First-principles data

1. 4H-SnS$_{2}$, B replacing Sn (B$_{\mathrm{Sn}}$), 1 in 8: r2SCAN+rVV10 substitution energy 2.88 eV
2. Pt$_{2}$Ge in P31m, Cd replacing Pt (Cd$_{\mathrm{Pt}}$) (10-fold site), 1 in 18: r2SCAN+SOC (remark: doubtful: it includes the strain energy of another functional's geometry) substitution energy 1.00 eV
3. ilmenite-type VCuO$_{3}$ in R$\bar{3}$, Ir replacing vanadium (Ir$_{\mathrm{V}}$), 1 in 8: r2SCAN+rVV10 substitution energy 6.51 eV
4. InGaAl2O6 in R3m, Zn substituting for Ga, 1 in 4: r²SCAN substitution energy 2.99 eV
5. TlLiCs$_{2}$Cl$_{6}$ in Fm$\bar{3}$m, Pb replacing Li (Pb$_{\mathrm{Li}}$), 1 in 4: WC (remark: doubtful) substitution energy 2.12 eV
6. In6AlP6As in R3m, Zn substituting for In (site 1 of 6), 1 in 18: r2SCAN+D3(BJ) (remark: doubtful) substitution energy 0.73 eV
7. Al$_{5}$W in P6$_{3}$22, Ge replacing Al (Ge$_{\mathrm{Al}}$) (site 1 of 3), 1 in 40: GGA-PBEsol substitution energy 0.68 eV
8. Al$_{2}$CuSe$_{4}$ in P$\bar{4}$2m, Sb replacing Se (Sb$_{\mathrm{Se}}$), 1 in 16: LDA substitution energy 1.35 eV